Task: estimate the r2SCAN+rVV10 result for K2SiAs2 in Ibam.
Answer: ρ 2.94 g/cc, E_compound − E_competing phases -87 meV per atom and cohesive energy of the solid 3.14 eV atom⁻¹

Q: What does r2SCAN (on a learned potential's structures, which DFT didn't relax again where its forces were small, with any size correction from that potential's own relaxations) give for double perovskite barium indium tantalate?
A: The Em (O vacancy, 3D) is 1.25 eV.

Task: estimate the HSE06 result for Lu12CoTa3O28 in P1.
Answer: theoretical band-gap energy 1.25 eV

Q: What does G0W0 from r2SCAN (with r2SCAN's spin-orbit coupling added) give for CdBaO2 in P3121?
A: The theoretical Eg^dir (G0W0+SOC) is 3.28 eV and the theoretical direct QP gap minus fundamental QP gap (G_0W_0, SOC included) is 0.00 eV.

Task: estimate the r²SCAN result for Nb4Au in Fmmm.
Answer: compression modulus 177 GPa

Q: What does HSE06 with spin-orbit coupling where it matters, at 300 K give for tetragonal silver indium sulfide?
A: The hole density-of-states effective mass (HSE06) is 0.92 m_0.

Task: estimate the r²SCAN result for AlNi2Tb2 in Cmmm.
Answer: root-mean-square band velocity at EF 5.30 10⁵ m/s, plasma frequency along the a axis 5.34 eV, ħω_p,b 2.97 eV and plasma frequency along the c axis 4.72 eV

Q: What does r²SCAN give for AlScN2 in Pmc21?
A: The net spin moment is 0.00 Bohr magnetons per atom.

Task: estimate the HSE06 result for AlMgCsF6 in Imma.
Answer: theoretical band-gap energy 9.44 eV

Task: estimate the r²SCAN result for the ThB2C (0001) surface in R-3m.
Answer: work function φ 2.86 eV

Q: What does r²SCAN give for Ti2CaSrO6 in Pmc21?
A: The ΔEf is -3.44 eV atom⁻¹.

Task: estimate the the study of a defect (r2SCAN, against HSE06's band edges) result for Al(i) in BeAg2SiS4 in I-4.
Answer: E_f(defect) at EF = (EV + EC)/2 for the most favorable chemical potentials 5.35 eV and interstitial formation energy at mid-gap (elemental reference) 2.85 eV

Task: estimate the PBEsol result for silver metagermanate in P212121.
Answer: compression modulus 91 GPa

Task: estimate the r²SCAN result for the Pd2NiTe2 (010) surface in Ibam.
Answer: O adsorption energy (r2SCAN) 2.482 eV, *OOH adsorption energy ΔE from r2SCAN 4.56 eV and r2SCAN adsorption energy of O relative to that of OOH -2.07 eV

Q: What does r²SCAN give for Co2Fe3 in I4/mmm (elements: metals)?
A: The minimum swap energy ΔE_swap over pairs of unlike atoms is 0.34 eV.

Q: What does r²SCAN give for the SmLiS2 (001) surface in I41/amd?
A: The surface energy per unit area is 0.51 J m⁻².

Task: estimate the HSE06 result for CdAg2SiTe2Se2 in C2.
Answer: theoretical minimum direct band gap 1.57 eV and theoretical band gap in the presence of spin-orbit coupling 1.41 eV

Q: What does r2SCAN+rVV10 give for melilite-type CdBa2Ge2O7?
A: The volume is 17.1 Å3/atom.

Task: estimate the r2SCAN+rVV10 result for InZnSbTe in R3m.
Answer: ΔEf -0.32 eV atom⁻¹

Task: estimate the r²SCAN result for interstitial Ar in Nb5N6 in P63/mcm.
Answer: Eb of one added Ar atom -7.05 eV, relaxation volume of one Ar interstitial 15.0 Å^3 and change in the cell's net magnetic moment due to a single argon interstitial 0.00 Bohr magnetons

Q: What does r2SCAN+rVV10 give for CsYSe2 in R-3m?
A: The ρ is 4.93 g/cc, the E_compound − E_competing phases is -88 meV per atom and the cohesive energy of the solid is 4.68 eV atom⁻¹.

Q: What does PBEsol give for CrTiC2 in P63/mmc?
A: The volume is 8.9 Å3/atom.

Q: What does r2SCAN+rVV10 give for the (10-10) surface of La5Si3 in P63/mcm?
A: The surface energy per unit area is 1.04 J m⁻².

Q: What does r²SCAN give for Cu5Au3 in Cmmm?
A: The volume is 13.8 Å3/atom.

Task: estimate the r²SCAN result for the (103) surface of MnCoAl2 in P4/mmm.
Answer: work function φ 4.39 eV

Task: estimate the r²SCAN result for NiVTe2 in Pmna.
Answer: ΔEf -0.41 eV atom⁻¹

Q: What does r²SCAN give for the TaLi5O5 (001) surface in C2/m?
A: The surface energy per unit area is 0.77 J m⁻².

Q: What does r2SCAN+rVV10 give for Re2O5(SO4)2 in Pba2?
A: The ρ is 4.54 g/cc, the E_compound − E_competing phases is -54 meV per atom and the cohesive energy of the solid is 4.96 eV atom⁻¹.

Q: What does r2SCAN+rVV10 give for zirconium pyrophosphate in Pnnm?
A: The net spin moment is 0.00 Bohr magnetons per atom.

Task: estimate the PBEsol result for the (10-11) surface of Ta2V3Si in P63/mmc.
Answer: surface energy per unit area 2.90 J m⁻²

Q: What does r2SCAN+U give for CaTi3O7 in Pnma?
A: The ρ is 3.37 g/cc and the E_compound − E_competing phases is 100 meV per atom.

Q: What does r²SCAN give for Na6Mo10O33 in P-1?
A: The ΔEf is -2.14 eV atom⁻¹.